Computed values

Q: What does rev-vdW-DF2 give for NHN on Mo(110)?
A: The nearest surface Mo distance from adsorbate N is 2.01 Å, the d(N–N) in the adsorbate is 1.43 Å and the N–H bond length in the adsorbate is 1.03 Å.